Computed values

compound	symmetry	case	theory	remark	result
alpha-alumina	R$\bar{3}$c	F$_\text{O}$ defect, charge 0, spin 1/2, about C2 symmetry, nucleus: Al with 5 O at 1.82 to 2.02 Å, with the most spin, mean of 2 alike	r2SCAN on HSE06 geometries	this charge is never the stable one	aluminum-27 nuclear quadrupole coupling eQV_zz/h -5.17 MHz; spin-up minus spin-down electron count in the atom's Voronoi cell 0.211 electrons
wurtzite aluminum nitride	-	N$_\text{Al}$ defect, charge -2, spin 1, about Cs symmetry, nucleus: Al with 4 N at 1.81 to 1.96 Å, 2.41 Å from the atom with the most spin	HSE06	-	aluminum-27 nuclear quadrupole coupling eQV_zz/h -10.6 MHz; η$_{Q}$ 0.47; spin-up minus spin-down electron count in the atom's Voronoi cell 0.015 electrons; s-projected spin magnetization within the atom's PAW sphere -0.001 electrons; local p-channel spin population (PAW-sphere projection) 0.002 electrons; d-projected spin magnetization within the atom's PAW sphere 0.004 electrons